Calculated properties

At the PBEsol, with the gap widened to HSE06's level, TmMgAgAs2 (P3m1) (carriers: holes) (remark: 4f levels left out) shows an electronic dielectric constant with a scissor shift to the HSE06 band gap of 13.5 and a total (electronic + ionic) dielectric constant with the gap shifted to that of HSE06 of 23.8.
According to PBEsol, with the gap widened to HSE06's, chalcopyrite ZnSiSb₂ (carriers: holes) has an electronic dielectric constant with a scissor shift to the HSE06 band gap of 14.1 and a total (electronic + ionic) dielectric constant with the gap shifted to that of HSE06 of 14.8.
At the PBEsol, with the gap widened to HSE06's level, Sc2TiO5 (Cmcm) (carriers: holes) shows an electronic dielectric constant with a scissor shift to the HSE06 band gap of 4.1 and a total (electronic + ionic) dielectric constant with the gap shifted to that of HSE06 of 22.7.
According to PBEsol, with the gap widened to HSE06's, WTeSe (R3m, no. 160) (carriers: electrons) has an electronic dielectric constant with a scissor shift to the HSE06 band gap of 12.6 and a total (electronic + ionic) dielectric constant with the gap shifted to that of HSE06 of 13.2.
According to PBEsol, with the gap widened to HSE06's, MgSnN2 (I-42d) has an electronic dielectric constant with a scissor shift to the HSE06 band gap of 5.4 and a total (electronic + ionic) dielectric constant with the gap shifted to that of HSE06 of 9.4.
According to PBEsol, with the gap widened to HSE06's, TlYTe₂ (R3̄m, no. 166) (carriers: electrons) has an electronic dielectric constant with a scissor shift to the HSE06 band gap of 9.1 and a total (electronic + ionic) dielectric constant with the gap shifted to that of HSE06 of 22.5.
At the PBEsol, with the gap widened to HSE06's level, beryllium telluride (F4̄3m, no. 216) (carriers: both) shows an electronic dielectric constant with a scissor shift to the HSE06 band gap of 6.7 and a total (electronic + ionic) dielectric constant with the gap shifted to that of HSE06 of 7.8.
At the PBEsol, with the gap widened to HSE06's level, Hg₂GeSe₄ (I4̄2m, no. 121) (carriers: holes) shows an electronic dielectric constant with a scissor shift to the HSE06 band gap of 8.4 and a total (electronic + ionic) dielectric constant with the gap shifted to that of HSE06 of 16.1.
At the PBEsol, with the gap widened to HSE06's level, LiHoSe2 (R-3m) (carriers: electrons) (remark: 4f levels left out) shows an electronic dielectric constant with a scissor shift to the HSE06 band gap of 6.2 and a total (electronic + ionic) dielectric constant with the gap shifted to that of HSE06 of 20.3.
At the PBEsol, with the gap widened to HSE06's level, cubic hafnium(IV) nitride (I4̄3d, no. 220) shows an electronic dielectric constant with a scissor shift to the HSE06 band gap of 9.5 and a total (electronic + ionic) dielectric constant with the gap shifted to that of HSE06 of 39.1.
According to PBEsol, with the gap widened to HSE06's, K₂Ge₂O₃ (I2₁3, no. 199) (carriers: both) has an electronic dielectric constant with a scissor shift to the HSE06 band gap of 4.0 and a total (electronic + ionic) dielectric constant with the gap shifted to that of HSE06 of 8.9.
At the PBEsol, with the gap widened to HSE06's level, AgSe (Pa3̄, no. 205) (carriers: holes) shows an electronic dielectric constant with a scissor shift to the HSE06 band gap of 8.9 and a total (electronic + ionic) dielectric constant with the gap shifted to that of HSE06 of 10.4.
At the PBEsol, with the gap widened to HSE06's level, delafossite LaCuO₂ (R3̄m, no. 166) shows an electronic dielectric constant with a scissor shift to the HSE06 band gap of 4.1 and a total (electronic + ionic) dielectric constant with the gap shifted to that of HSE06 of 12.2.